DFT results

We ran HSE06 hybrid DFT on IrRu3Sc2 [#166] (using the Sc2Fe3Ir cell parameters) and found that its calculated band gap is 0.0 eV.

We ran optB88-vdW on Al3InPAs3 [#25] (-3% axial strain along [010] at fixed cross-section) and found that its calculated band gap is 1.2 eV.

We ran PBE0-1/3 on Ba2Zn2AsSbF2 [P4mm] (-1% uniaxial strain along [100]) and found that its calculated band gap is 1.7 eV.

When Al3RhMg3Si2 [#189] is calculated with HSE06 hybrid DFT, the calculated band gap is 0.0 eV.